Simulation summary

dissociation of adsorbed MoF6 into adsorbed MoF5 and F on F-precovered Mo(110) (10.7 F atoms per nm²), cell cross-section 1.12 nm^2 by optB88-vdW//rev-vdW-DF2 (remark: the same calculation in rev-vdW-DF2 missed its lab check on clean surfaces' barriers; the layer rearranges into a higher form than its reference, and a lower one may exist; the layer has a lower arrangement that the search missed; DFT didn't follow the whole path) -> transition-state energy relative to the adsorbed reactant 0.31 eV
elementary step CCN* + * → C2* + N* on Ru(0001) by RPBE//rev-vdW-DF2 -> transition-state energy relative to the adsorbed reactant 1.54 eV